First-principles data

K2MgH3F (Immm), +1% biaxial strain in the (001) plane by HSE06 => calculated smallest valence-to-conduction band gap at the same k-point 5.028 eV
MgCdHg4Te6 (P3m1), +1.5% biaxial strain in the (0001) plane, other dimensions held by HSE06 => calculated smallest valence-to-conduction band gap at the same k-point 0.340 eV, E(ε) − E(0) 4.547 meV per atom, mean in-plane stress σ∥ (positive = tensile) 1.391 GPa
Mg2In2S2Se3 (P-3m1) by DD-RSH-CAM => calculated smallest valence-to-conduction band gap at the same k-point 2.051 eV
CdGeN2 (I-42d) by DD-r2SCANH => calculated smallest valence-to-conduction band gap at the same k-point 2.141 eV
GeSi2 (I-4m2), -3% biaxial strain in the (001) plane, other dimensions held by WC => calculated smallest valence-to-conduction band gap at the same k-point 0.539 eV
ordered Pb2BeS1.5Se1.5 (C2/m) by LAK => calculated smallest valence-to-conduction band gap at the same k-point 1.369 eV
Hg3NBr3 (Pm), on the lattice of Hg3NI3 by PBEsol => calculated smallest valence-to-conduction band gap at the same k-point 0.467 eV
rhombohedral KNbO3 (R3m), -1% biaxial strain in the (11-20) plane by HSE12s => calculated smallest valence-to-conduction band gap at the same k-point 4.733 eV
sphalerite zinc selenide, +1.5% uniaxial strain along [110] by HSE06 => calculated smallest valence-to-conduction band gap at the same k-point 2.368 eV [measured: unstrained ZnSe (F-43m): band gap = 2.6 eV (0 K)]
CuGaSSe (I212121), on the lattice of CuInSSe by TASK => calculated smallest valence-to-conduction band gap at the same k-point 0.756 eV [measured: unstrained CuGaSSe (I-42d): optical gap = 1.92 eV (temperature not clearly stated, probably 77 K, absorption)]
BiSbO3 (Pna21) by HSE06 => calculated smallest valence-to-conduction band gap at the same k-point 3.420 eV
Al5PAs3Sb (Imm2) by vdW-DF => calculated smallest valence-to-conduction band gap at the same k-point 1.377 eV
B3N2P (Imm2), +3.6% biaxial strain in the (100) plane, other dimensions held by HSE06 => calculated smallest valence-to-conduction band gap at the same k-point 1.299 eV
ordered Sr0.25Ba0.75S (R-3m) by WC => calculated smallest valence-to-conduction band gap at the same k-point 2.320 eV
CsPSSe2 (Immm), -1.6% uniaxial strain along [100] by HSE06 => calculated smallest valence-to-conduction band gap at the same k-point 2.354 eV, E(ε) − E(0) 0.567 meV per atom, axial stress under uniaxial loading (tensile positive) -0.330 GPa
tellurium disulfide (TeS2) (C2), +1.2% biaxial strain in the (100) plane by GW (G0W0@r2SCAN) => calculated smallest valence-to-conduction band gap at the same k-point 2.124 eV